DFT results

Calculations on the reaction O-Zr(NEtMe)3* + H2S → O-Zr(NEtMe)2(SH)* + HNEtMe (co-reactant's ligand exchange; following O-H* + Zr(NEtMe)4 → O-Zr(NEtMe)3* + HNEtMe; the grafted Zr is bonded to one O and one OH of the surface) on α-cristobalite SiO2(101) surface with 4.9 single silanol groups/nm² (slab area 1.63 nm² per cell) with transition-state theory on RPBE//r2SCAN+rVV10 (remark: r2SCAN+rVV10 missed its lab check on barriers) yield a common logarithm of the reaction rate in s⁻¹ per open site under 1 Torr of reactant gas at 400 °C of 1.3, a log10 of the rate constant of crossing the barrier from an intermediate in s⁻¹, 100 °C of 1.4, a log10 of the rate constant of crossing the barrier from an intermediate in s⁻¹, 200 °C of 3.3, a log10 of the rate constant of crossing the barrier from an intermediate in s⁻¹, 300 °C of 4.5 and a log10 of the rate constant of crossing the barrier from an intermediate in s⁻¹, 400 °C of 5.4.